Computed values

Within rMGGAC, AsCaHMg [P4/nmm] is found to have a calculated E_gap of 1.67 eV.